First-principles data

As2Sb2SeSTe4 (P2/m) by HSE06+D3(BJ) -> cell volume per atom 26.3 Å³ per atom